Simulation summary

According to harmonic transition-state theory on rev-vdW-DF2, NH3(ads) → NH2(ads) + H(ads) on Me-amd-precovered (2.5 nm⁻²) Rh(111) (1.57 nm² cell, Me-amd: N,N'-dimethylacetamidinate) (remark: this method missed its lab check on clean surfaces' barriers) has a 200 °C forward rate constant, log10(k/s⁻¹) of 2.9, a 300 °C forward rate constant, log10(k/s⁻¹) of 4.7, a 400 °C forward rate constant, log10(k/s⁻¹) of 6.1, a log₁₀(k_−1/s⁻¹), reverse step, per site with θ = 1 for each reacting adsorbate, T = 300 °C of 3.6 and a base-10 logarithm of the reaction probability per incident gas molecule at 300 °C, if not blocked by the layer of -4.7.
At the harmonic transition-state theory on RPBE//rev-vdW-DF2 level, the reaction Ir(hfac)(CO)2* → Ir(hfac)(CO)* + CO* on Ir(111) precovered with 15.5 Zn per nm² (1.61 nm² cell, hfac: hexafluoroacetylacetonate) (remark: may be too fast, as any rise to the separated fragments isn't counted; the reactant is unbound in this method, so this means little) shows a 200 °C forward rate constant, log10(k/s⁻¹) of -2.3, a 300 °C forward rate constant, log10(k/s⁻¹) of 0.3 and a 400 °C forward rate constant, log10(k/s⁻¹) of 2.2.
According to harmonic transition-state theory on RPBE//rev-vdW-DF2, the reaction Al(iPr-amd)(CH3)2* → Al(iPr-amd)(CH3)* + CH3* on Al-terminated Ni2Al3(10-11) (iPr-amd: N,N'-diisopropylacetamidinate) (remark: the barrier may be too low, as DFT didn't follow the whole path; the barrier may be far too high, as the path may not begin at the reactant's lowest pose; the reactant is unbound in this method, so this means little) has a 200 °C forward rate constant, log10(k/s⁻¹) of 11.1, a 300 °C forward rate constant, log10(k/s⁻¹) of 11.7 and a 400 °C forward rate constant, log10(k/s⁻¹) of 12.0.
At the harmonic transition-state theory on RPBE//rev-vdW-DF2 level, the cleavage of one Cl atom from adsorbed SiClN(CH3)2 to form SiN(CH3)2* and Cl* on the Sc/Si termination of ScSi(010) (axes chosen so that c < a < b) (remark: the saddle is mainly another motion than the bond's breaking) shows a 200 °C forward rate constant, log10(k/s⁻¹) of 12.0, a 300 °C forward rate constant, log10(k/s⁻¹) of 12.0, a 400 °C forward rate constant, log10(k/s⁻¹) of 12.0 and a log₁₀(k_−1/s⁻¹), reverse step, per site with θ = 1 for each reacting adsorbate, T = 300 °C of -1.8.
According to harmonic transition-state theory on RPBE//rev-vdW-DF2, the reaction PtF4* → PtF3* + F* on Si-terminated PtSi(011) (axes b < a < c) precovered with 12.7 Pt per nm² (1.58 nm² cell) (remark: the surface itself rearranges; the layer rearranges into a lower form than its reference; an adsorbed state may be short-lived; the layer has a lower arrangement that the search missed; counts from the reactant's rearranged layer; the top may be too high, as its layer is in a higher form than the reactant's; the layer is metastable) has a 200 °C forward rate constant, log10(k/s⁻¹) of 13.0, a 300 °C forward rate constant, log10(k/s⁻¹) of 13.1 and a 400 °C forward rate constant, log10(k/s⁻¹) of 13.1.
According to harmonic transition-state theory on optB88-vdW//rev-vdW-DF2, the reaction Al(N(CH3)2)2(Me-amd)* → Al(N(CH3)2)(Me-amd)* + N(CH3)2* on Al/Cu-terminated θ-CuAl2(101) (Me-amd: N,N'-dimethylacetamidinate) (remark: the same calculation in rev-vdW-DF2 missed its lab check on barriers) has a 200 °C forward rate constant, log10(k/s⁻¹) of 9.4, a 300 °C forward rate constant, log10(k/s⁻¹) of 10.5, a 400 °C forward rate constant, log10(k/s⁻¹) of 11.3, a log₁₀(k_−1/s⁻¹), reverse step, per site with θ = 1 for each reacting adsorbate, T = 300 °C of 5.2 and a common logarithm of the reaction probability per molecule striking the surface from the gas at 300 °C of 0.0.
According to harmonic transition-state theory on optB88-vdW//rev-vdW-DF2, SiH4* + I* → SiH3* + HI* on Mo/Si-terminated tetragonal MoSi2(110) (remark: the same calculation in rev-vdW-DF2 missed its lab check on barriers) has a base-10 logarithm of the per-site forward rate constant in s⁻¹ at 200 °C and unit coverages of -4.1, a base-10 logarithm of the per-site forward rate constant in s⁻¹ at 300 °C and unit coverages of -1.2, a base-10 logarithm of the per-site forward rate constant in s⁻¹ at 400 °C and unit coverages of 0.9 and a log₁₀(k_−1/s⁻¹), reverse step, per site with θ = 1 for each reacting adsorbate, T = 300 °C of 9.1.
According to harmonic transition-state theory on r²SCAN+rVV10//rev-vdW-DF2, the reaction MoCp(CO)2(NO)* + H* → Mo(CO)2(NO)* + CpH* on Mo(111) (remark: the same calculation in rev-vdW-DF2 missed its lab check on barriers; an adsorbate's ring lies on the surface, and has nearly left its metal; the saddle is only one stage's, and another may be higher; DFT didn't follow the whole path) has a base-10 logarithm of the per-site forward rate constant in s⁻¹ at 200 °C and unit coverages of -3.7, a base-10 logarithm of the per-site forward rate constant in s⁻¹ at 300 °C and unit coverages of -0.8 and a base-10 logarithm of the per-site forward rate constant in s⁻¹ at 400 °C and unit coverages of 1.3.
At the harmonic transition-state theory on RPBE//rev-vdW-DF2 level, the surface reaction Ta(CH3)3Cl2* → Ta(CH2)(CH3)2Cl2* + H* on aluminum-terminated Al3Ta(110) precovered with 3.6 CH3CH(CH2)CH3/nm² (supercell area of 1.4 nm²) (remark: the layer rearranges into a higher form than its reference, and a lower one may exist; may be too fast, as any rise to the separated fragments isn't counted; the reactant is unbound in this method, so this means little) shows a 200 °C forward rate constant, log10(k/s⁻¹) of -20.6, a 300 °C forward rate constant, log10(k/s⁻¹) of -15.1 and a 400 °C forward rate constant, log10(k/s⁻¹) of -11.2.
At the harmonic transition-state theory on rev-vdW-DF2 level, the surface reaction Si2H6(ads) + Cl(ads) → SiH3SiH2(ads) + HCl(ads) on Si-terminated TiSi(210) (lattice parameters b < c < a) (remark: this method missed its lab check on barriers; an adsorbate has partly split; only an estimate, as no saddle converged) shows a base-10 logarithm of the per-site forward rate constant in s⁻¹ at 200 °C and unit coverages of 0.9, a base-10 logarithm of the per-site forward rate constant in s⁻¹ at 300 °C and unit coverages of 3.0 and a base-10 logarithm of the per-site forward rate constant in s⁻¹ at 400 °C and unit coverages of 4.4.
At the harmonic transition-state theory on optB88-vdW//rev-vdW-DF2 level, the reaction of adsorbed cyclo[CCH2CH2CHCCHCH2CH] with adsorbed O to adsorbed cyclo[CCHCH2CHCCHCH2CH] and OH on Pt(111) (remark: the same calculation in rev-vdW-DF2 missed its lab check on barriers) shows a base-10 logarithm of the per-site forward rate constant in s⁻¹ at 200 °C and unit coverages of -0.5, a base-10 logarithm of the per-site forward rate constant in s⁻¹ at 300 °C and unit coverages of 1.9, a base-10 logarithm of the per-site forward rate constant in s⁻¹ at 400 °C and unit coverages of 3.6 and a log₁₀(k_−1/s⁻¹), reverse step, per site with θ = 1 for each reacting adsorbate, T = 300 °C of 1.7.
At the harmonic transition-state theory on optB88-vdW//rev-vdW-DF2 level, the reaction Ni(PF3)4* → Ni(PF3)3* + PF3* on Al/Ni-terminated NiAl(110) precovered with 1.8 PF3 per nm² (1.64 nm² cell) (remark: the same calculation in rev-vdW-DF2 missed its lab check on clean surfaces' barriers; may be too fast, as any rise to the separated fragments isn't counted) shows a 200 °C forward rate constant, log10(k/s⁻¹) of 2.0, a 300 °C forward rate constant, log10(k/s⁻¹) of 4.2, a 400 °C forward rate constant, log10(k/s⁻¹) of 5.7 and a base-10 logarithm of the reaction probability per incident gas molecule at 300 °C, if not blocked by the layer of -6.1.